Si0.5Ge0.5(100)-(2×1) surface, each dimer atom capped by one Cl, etch step (*Si)2GeCl2 + H(g) → (*Si)GeHCl2 + *Si• (H• breaking the Ge-Si back bond, from the Ge side; once the site has reacted with 1 Cl2), reactant-state bonds at one Ge centre: r(Ge–Cl) = 2.14/2.24 Å, r(Ge–Si) = 2.37/2.46 Å, cell area = 1.22 nm² by r2SCAN+rVV10 (remark: includes the strain of a crowded layer; one random arrangement of the alloy) -> length of the new Ge-H bond in the product 1.53 Å
Si(100)-(2×1):H with one H on each dimer atom, etch step H(g) → H (on its neighbour Ge), with the surface's Si-Ge parted (the first reaction of H• near the Si-Ge back bond of (*Ge)2(*GeH)SiH; Ge in place of three of the site's Si neighbours), 1.18 nm² supercell by r2SCAN+rVV10 -> length of the new Ge-H bond in the product 1.56 Å